First-principles data

## amorphous SiO2 with a surface F coverage of 4.1 nm⁻², etch step (*O)2SiF2 + ClF3(g) → (*O)SiF3 + *OClF2 (ClF3 breaking the Si-O back bond; once the site has reacted with 1 HF), Si site, starting coordination 2 F (1.56, 1.57 Å) + 2 O (1.60, 1.60 Å), rupture of the 1.60 Å bond, lateral cell area 1.45 nm²
transition-state theory on rev-vdW-DF2//r²SCAN+rVV10 results
remark: r2SCAN+rVV10 missed its lab check on barriers; a lower path may exist; one patch of a glass that a learned potential made; one site of one small amorphous model; the surface is metastable, as it has a lower form
log10 of the reaction rate per free site in s⁻¹ from the gas phase at 1 Torr and 25 °C: -5.0
log10 of the reaction rate per free site in s⁻¹ from the gas phase at 1 Torr and 250 °C: -2.8
log10 of the reaction rate per free site in s⁻¹ from the gas phase at 1 Torr and 600 °C: -1.4
decadic logarithm of the barrier-crossing rate constant in s⁻¹ from the adsorbed state at 25 °C: 0.9
decadic logarithm of the barrier-crossing rate constant in s⁻¹ from the adsorbed state at 250 °C: 5.4
decadic logarithm of the barrier-crossing rate constant in s⁻¹ from the adsorbed state at 600 °C: 7.8

## m-HfO2, C–Lu defect pair (CO–LuHf), charge 0, spin 1/2, on the O site with 3 Hf at a mean 2.08 Å, about C1 symmetry, nucleus: O with 3 Hf at 2.04 to 2.13 Å, 2.72 Å from the atom with the most spin
r²SCAN on HSE06 geometries results
remark: the sign means little, as η is near 1
nuclear quadrupole coupling constant of ¹⁷O: -0.61 MHz